Computed values

With RPBE, we obtain for a two-dimensional structure of hafnium disulfide (-1% uniaxial strain along a shortest lattice vector) a CBM depth below vacuum of 5.01 eV.
With SevenNet-l3i5 (machine-learned potential), we obtain for half-Heusler niobium iron antimonide a bulk elastic modulus of 173 GPa.